First-principles data

When V6PdPt (No. 200) (1 + 1 superlattice) is calculated with r2SCAN meta-GGA, the calculated band gap is 0.00 eV.
When Ir3Rh3Sn2 (R-3m) (1 + 1 superlattice) is calculated with LAK, the calculated band gap is 0.00 eV.
We ran HSEsol on GeBi2S2Te2 (Imm2) and found that its calculated band gap is 0.00 eV.
We ran HSE06 hybrid DFT on CsRbAg2Cd2Se4 (P-4m2) (1 + 1 superlattice) and found that its calculated band gap is 1.64 eV.
When ordered Zr2Se0.5S0.5 (No. 12) is calculated with HSE06 hybrid DFT, the calculated band gap is 0.00 eV.
We ran DFT (PBEsol) on RhSnPb (No. 64) (1 + 1 superlattice) and found that its calculated band gap is 0.00 eV.
When Ag8InSbBi2 (No. 115) (1 + 1 superlattice) is calculated with AM05, the calculated band gap is 0.00 eV.
We ran HSE12s on ordered InSe0.5S0.5 (No. 123) (1 + 1 superlattice) and found that its calculated band gap is 0.00 eV.
We ran HSE12 on Fe3Pd2Pt2Ni (No. 129) (2 + 2 superlattice) and found that its calculated band gap is 0.00 eV.
When SrMg2AsP (No. 67) (2 + 2 superlattice) is calculated with DFT-LDA, the calculated band gap is 0.52 eV.
We ran DFT-LDA on C14 Nb2Co3Si and found that its calculated band gap is 0.00 eV.
We ran r²SCAN-L on Au3CuIn (No. 156) and found that its calculated band gap is 0.00 eV.